Computed values

| crystal | symmetry | functional | density [g/cm³] | energy above competing phases [meV/atom] | cohesive energy [eV/atom] |
|---|---|---|---|---|---|
| rhombohedral ZnThN2 | #166 | r2SCAN+rVV10 | 7.47 | -4 | 5.57 |